formula	space group	case	functional	remark	result	experiment
HfSnGe2O8	Cmm2	neutral point defect H_i, 24-atom simulation cell	LDA	-	calculated max. energy gap near E_F 1.777 eV; calculated HOMO-LUMO energy gap ΔE_HL 0.000 eV	-
vacancy-ordered double perovskite rubidium hexaiodoplatinate	-	neutral point defect O_i, 36-atom simulation cell	LDA	-	net spin magnetisation per cell 1.96 Bohr magnetons; highest spin moment of any atom 0.940 Bohr magnetons	-
ordered Sn0.5Ge0.5O	P4/nmm	neutral point defect Ge_Sn, 32 atoms per supercell, pure elements as reference	r²SCAN	doubtful: it includes the strain energy of another functional's geometry	formation energy 0.65 eV	-
ordered PdGe0.5Si0.5	Pmc21	-	PET-MAD-S 1.6 (machine-learned potential)	-	modulus of rigidity (Hill average) 56.86 GPa; Young's modulus (Voigt–Reuss–Hill average) 149.3 GPa; frequency of the highest optical mode at Γ in the computed cell 333.9 cm-1	-
Mo6InAs	Pm-3	-	GGA-PBEsol	-	density of states within about 0.4 eV of the Fermi energy 0.524 states/eV per atom	-
LiGaS2 (lithium thiogallate)	P3m1	(11-20) slab, 15.2 Å thick film	PBE0@PBE	-	calculated band gap 3.21 eV	bulk LiGaS2 (Pna21): band gap = 4.15 eV
In3Al3N4P2	P3m1	-	PBE+D3	-	density of states within about 0.4 eV of the Fermi energy 0.089 states/eV per atom	-
PbZnSSe	P3m1	(11-20) slab, 3.9 Å thick film	LDA	doubtful: the cells may differ in a second way, such as a distortion that only some of them made, so their differences needn't come from the stated change	electron affinity (EA) 2.95 eV	-
TaC (tantalum carbide)	-	film with its surfaces parallel to the (11-20) planes, ≈11 Å thick, C → Si substitution at the outermost C sites	GGA-PBEsol	-	nearest-neighbor distance averaged over all atoms 2.269 angstrom; distance between the outermost atomic planes 10.36 angstrom; nearest-neighbor distance between a substituted site and the rest of the film 2.695 angstrom	-
PdAuSn8	C222	(010) slab, 17.3 Å thick film	r²SCAN	-	work function φ 4.08 eV	-
ZrTiSi2	Pmn21	neutral Si vacancy (next to 2 Si, 3 Ti and 4 Zr), 32-atom cell	GGA-PBEsol	-	mean radial displacement of the defect's first coordination shell (positive outward) -0.020 angstrom; maximum displacement of a host atom from its unrelaxed position 0.105 angstrom	-
ordered W0.25Mo0.75S2	P-6m2	point defect As_S (site 4 of 4), 1 in every 24 substituted	r²SCAN	-	calculated HOMO-LUMO energy gap ΔE_HL 0.000 eV	-